Calculated properties

## lone Na adatom on TiN(111) with a complete NH adlayer where the next N atoms would sit
r²SCAN+rVV10 results
remark: this method missed its lab check on barriers; an idealized termination
Ea for hopping along the fast-diffusion direction: 0.320 eV

## single Mo adatom on the Al(111) surface whose outermost layer is one-quarter Zn
r²SCAN+rVV10 results
remark: not checked against measurements; a lower route may have been missed; a lower site may have been missed; the adatom is metastable, as it's lower once it enters or rearranges the surface; it may sink or react before it hops; the adatom is partly embedded, or the surface buckles under it; functionals disagree on its spin; the added element's arrangement is assumed
Ea for hopping along the fast-diffusion direction: 0.346 eV

## amorphous mixed oxide of indium, gallium and zinc in the atomic proportions 4:1:1, O atom (bonded to 4 In; 3.19 Å from the defect) at an O vacancy holding one H (charge +1; as H on metal; the missing O was bonded to 2 In, 1 Ga and 1 Zn; nearest metals Ga at 1.9 Å, In at 2.3 Å, Zn at 2.5 Å, In at 2.7 Å and In at 3.9 Å)
r²SCAN results
remark: such values missed their lab check; a learned potential made the glass
¹⁷O QCC (C_Q): 1.99 MHz
electric field gradient asymmetry parameter: 0.45

## reaction MoCp2Cl2(g) + 2 SiH(CH3)3(g) → Mo(s) + 2 SiCl(CH3)3(g) + 2 CpH(g)
rev-vdW-DF2 results
remark: this method missed its lab check, putting depositions too far uphill
ΔE_rxn (electronic): -0.85 eV
reaction free energy ΔG(T = 200 °C, pi = 1 bar for each gas): -1.69 eV
reaction free energy ΔG(T = 300 °C, pi = 1 bar for each gas): -1.87 eV
reaction free energy ΔG(T = 400 °C, pi = 1 bar for each gas): -2.05 eV

## second transition state for Ga–P bond cleavage in Ga(OH)₂(H₂O)-PH₂ (GaP cluster model) by H₃PO₄ in aqueous solution, 2 further explicit waters, etchant at 1 mol/L, a path on which the metal first binds the new group; at this point: 2 H transfers
ωB97M-V/SMD//B3LYP-D4 results
Ga(central)–P(leaving) Wiberg index: 0.78
intrinsic atomic orbital (IAO) charge on the Ga center: 1.17 e
IAO atomic charge on the departing P atom: 0.00 e

## cubic equiatomic cobalt-iron (Pm-3m), fully relaxed (112)[-1-11] shear deformation
PBEsol results
small-strain shear modulus: 72 GPa

## C (Fd-3m), Si on C's site next to a vacancy of C, net spin 1 μB at charge +1 and 2 μB at charge 0
r²SCAN results
remark: one charge would lose its carrier to a band; such barriers missed their lab check, and real ones can be far lower
height of the crossing point above the initial-state minimum in the configuration coordinate diagram, hole capture at q = 0: 0.03 eV

## germanium dangling bond with two Si back-bonds and one Ge back-bond near the SiO₂/Si₀.₅Ge₀.₅(001) interface, Si₀.₅Ge₀.₅ relaxed, 0.5 Å into the Si0.5Ge0.5 from interface 2, total charge +1, reaction: Ge-H → bare Ge + H in a nearby bond
HSE06 results
remark: one path at one site in one model; the products have a lower arrangement; this method missed its lab check
backward barrier: 0.56 eV

## O interstitial near the amorphous La₂O₃/amorphous SiO₂ interface, a-La₂O₃ side, 3.2 Å from interface 1, nearest neighbors 4 La and 1 O (q = +2), 4 La (q = -2)
HSE06 results
remark: one site in one model; the defect moves or rebonds away from this site; this method missed its lab check
isotropic 17O hyperfine splitting constant of the atom bearing the most spin density, in the +1 charge state: -77.0 MHz

## β-Si₃N₄(0001) with 6.0 NH₂/nm² and 6.0 NH/nm², band of the antisymmetric deformation of CH3 bonded to C (4 modes per cell) at the reacting site after the step Ru(dmbd)(CO)3 → Ru(dmbd)(CO)2* + CO (dmbd = 2,3-dimethylbutadiene), cell area 1.5 nm²
rev-vdW-DF2 results
remark: not checked against measurements; the product may have lower forms
infrared intensity I⊥ (per cell, field perpendicular to the surface plane): 8.0 km/mol

## A-lanthanum sesquioxide, N_O–N_O center, charge +2, spin 1, on the O site with 6 La at a mean 2.73 Å and the O site with 4 La at a mean 2.39 Å, about Cs symmetry, nucleus: N with 1 N at 1.26 Å and 3 La at 2.46 to 2.61 Å, part of the defect, 1.26 Å from the atom with the most spin
DD-PBE0 on HSE06 geometries results
a_iso(¹⁴N): 7.71 MHz
¹⁴N dipolar HFCC A_dip (A∥ = A_iso + 2A_dip): -10.5 MHz
net unpaired spin inside the atomic Voronoi polyhedron: 0.806 electrons

## germanium, In_Ge–Si_Ge center, at the measured lattice, charge -1, atom: Si with 3 Ge at 2.39 Å and 1 In at 2.52 Å, part of the defect
r²SCAN ΔSCF results
remark: such values missed their lab check; one k-point can split like atoms by about 0.3 eV; the frozen core may make Si's shifts 10 to 20% too large
Si 2p core-level binding energy shift relative to substitutional Si on the Ge site in charge state 0: -0.69 eV
initial-state term of ΔEB(Si 2p) (reference: Si on the Ge site, defect charge 0): -0.68 eV
final-state relaxation contribution to the Si 2p BE shift (reference: Si on the Ge sublattice at charge 0): -0.01 eV

## a-InZnO (In:Zn = 5:1), O atom (bonded to 3 In; to 4 In without the defect; 2.21 Å from the defect) at an O vacancy (charge +2; the missing O was bonded to 4 In; nearest metals In at 2.3 Å, In at 2.7 Å, In at 2.7 Å, In at 2.9 Å and In at 3.5 Å)
r²SCAN results
remark: such values missed their lab check; a learned potential made the glass; includes a lasting rearrangement of the glass
¹⁷O QCC (C_Q): 4.11 MHz
electric field gradient asymmetry parameter: 0.75

## hydroxylated anatase TiO2(001), with 4.7 terminal OH per nm², surface O atom (bonded to 2 Ti, and to Hf of the adsorbate; 1.1 Å below the adsorbate-free surface's top heavy atom) beside intact adsorbed HfCl4, coverage 0.78 per nm²
HSE06 ΔSCF on r²SCAN+rVV10 geometries results
remark: its lab check passed, but had no case like this; the real surface's full reconstruction is left out
O 1s core-level binding energy (CLBE, from the surface's pre-adsorption vacuum level, aligned to one measured peak): 535.97 eV
O 1s binding energy shift relative to the substrate peak: 0.21 eV

## cubic Y2O3 (Ia-3), N migration by the vacancy mechanism, path: the lowest for long-range travel, on O's site, paired with a vacancy of O, charge -1
PBEsol results
remark: a rival form or path lies close; not checked against measurements
lowest eigenvalue of the saddle-point elastic dipole tensor relative to the orientation-averaged ground state (positive for lattice expansion): -2.1 eV
intermediate principal value of the saddle-point elastic dipole tensor relative to the orientation-averaged ground state (positive = expansive): 2.0 eV
largest eigenvalue of ΔPij = Pij(saddle) − ⟨Pij(ground state)⟩ averaged over orientations (positive for lattice expansion): 5.3 eV

## amorphous mixed oxide of indium, gallium and zinc in the atomic proportions 3:1:1, O atom (bonded to 3 In and 1 Zn; 3.15 Å from the defect) at an O vacancy holding one H (charge -1; as H on metal; the missing O was bonded to 3 In and 1 Zn; nearest metals In at 2.0 Å, Zn at 2.2 Å, In at 2.3 Å, In at 2.3 Å and Ga at 3.0 Å)
r²SCAN results
remark: not checked against measurements; a learned potential made the glass; it may ionize in a larger cell; metals trap two of the electrons, and in HSE06 such forms are almost never as stable as charge +1; includes a lasting rearrangement of the glass; without the cell's charged background, about 0.2 eV higher per unit of positive charge; with the core hole its sign may differ
O 1s BE shift (initial state only) vs. mean O BE of the defect-free film: -0.47 eV
initial-state O 1s core-level binding energy shift relative to the same atom in the defect-free structure: -0.14 eV